DFT results

A neutral missing Cs atom in tetragonal Cs2TcCl4I2 (space group I4/mmm) (36-atom cell, from the pure elements) was studied in DFT-r2SCAN, where its E_f equals 4.25 eV.
SiC3O8 (space group C2) was studied in DFT-r2SCAN, where its me* equals 0.73 m0.
Within DFT (LDA), a film, in (111) orientation, of DyAl3 (about 7 Å thick, with La for the outermost Dy) is found to have a calculated band gap of 0.00 eV.
Within DFT-r2SCAN, the (10-10) surface plane of hexagonal Hf3Cu4Si2 (space group P-62m) (5.4 Å film) is found to have a mean nearest-neighbour (NN) spacing of 2.482 Å, a height difference between the highest and lowest nuclei in the film of 4.218 Å and a shortest interatomic distance of 2.437 Å.
A neutral missing Ge atom in rhombohedral FeNi2GeO6 (space group R3) (40-atom cell) was studied in DFT-r2SCAN, where its average outward breathing displacement of the defect's nearest neighbours equals 0.218 Å and its displacement d_max of the most displaced host atom equals 0.280 Å.
A neutral missing Ge atom (site 2 of 2) in trigonal ordered Ge0.25Si0.75 (space group P3m1) (32-atom cell) was studied in DFT-HSE06, where its calculated HOMO-LUMO gap equals 0.000 eV.
Within mBEEF, W2HfTiSi2Ge6 (space group C2) (remark: doubtful: it includes the strain energy of another functional's geometry) is found to have a heat of formation of -0.15 eV/atom.
The (110) surface plane of cubic HfPtNiIn (space group F-43m) (4.5 Å film) was studied in DFT-HSE06, where its calculated band gap equals 0.00 eV.
Within DFT-PBEsol, the (010) surface plane of orthorhombic TiRu6Si5 (space group Cmmm) (12.4 Å film) (remark: doubtful) is found to have a DOS near EF (about ±0.2 eV) of 0.305 states/eV per atom.
A 2D sheet of rhombohedral platinum diselenide (PtSe2) (space group R-3m) (3 layers) was studied in optB88-vdW, where its IP equals 5.17 eV.
Cu substituting for Pd (site 1 of 4) in Pt3Pd7 (space group P-1) (1 in 21) was studied in DFT-PBEsol, where its substitution energy equals -0.23 eV.
Within DFT-PBEsol, a neutral missing U atom in tetragonal U2PtC2 (space group I4/mmm) (25-atom cell) is found to have a DOS near EF (about ±0.4 eV) of 1.681 states/eV per atom, a spin polarization near EF of 43.69 %, a M_tot per cell of 8.081 μB and a maximum atom-resolved spin moment of 0.858 μB.
Within DFT-r2SCAN, a P substitutional on Se in monoclinic Sr3SeTe2 (space group C2/m) (1 in 5) is found to have a unit cell dimension a of 8.070 Å, a unit-cell edge length b of 13.86 Å, a lattice parameter c of 4.658 Å, a doped-site bond distance d_avg, averaged over the 6 nearest neighbours of 3.217 Å and an atomic volume change ΔΩ/Ω0 of -0.035 %.
Within DFT-r2SCAN, a neutral missing Mo atom in tetragonal VMo2 (space group I4/mmm) (27-atom cell) is found to have an average outward breathing displacement of the defect's nearest neighbours of -0.054 Å and a displacement d_max of the most displaced host atom of 0.064 Å.
Within DFT-PBEsol, Ca3N2 (space group R-3c) is found to have a mean atomic volume of 17.7 Å^3/atom.
Y3MnAl3Si2 (space group P-62m) was studied in DFT-PBEsol (remark: not the ground state), where its heat of formation equals -0.64 eV/atom.
Within DFT-PBEsol, orthorhombic PtCo2Rh3Al6 (space group Cmmm) is found to have a mean atomic volume of 12.7 Å^3/atom.
Measurements on undoped CuInTe2 (chalcopyrite, I-42d) find a band gap of 1.01 eV. Within DFT-r2SCAN, a Hg substitutional on Cu in chalcopyrite copper indium telluride (1 in 10) is found to have a calculated largest Eg near the Fermi energy of 0.278 eV and a calculated HOMO-LUMO gap of 0.000 eV.
orthorhombic Pt3Ni2Al (space group Cmmm) was studied in DFT-HSE06, where its calculated band gap equals 0.00 eV.
The (010) surface plane of orthorhombic ZrGa2 (space group Cmmm) (19.2 Å film) was studied in DFT-PBEsol, where its calculated band gap equals 0.00 eV.
Within DFT (LDA), neutral interstitial N in hexagonal Sc3GeN2 (space group P63/mmc) (36-atom cell, from the pure elements) (remark: doubtful: it includes the strain energy of another functional's geometry) is found to have an E_f of -0.81 eV.
Ge substituting for Si in Al2SiO5 (space group Pnnm) (1 in 4) was studied in MS2 (remark: doubtful: it includes the strain energy of another functional's geometry), where its substitution energy equals 3.23 eV.
A Li substitutional on Ga in tetragonal Cu7GaSi2 (space group I4/mmm) (1 in 5) was studied in DFT-HSE06, where its DOS near EF (about ±0.4 eV) equals 0.238 states/eV per atom.
The (001) surface of GeSi2 (space group Pmna) (8.3 Å film, hydrogen-capped) was studied in N12, where its E_vac − E_CBM equals 3.29 eV.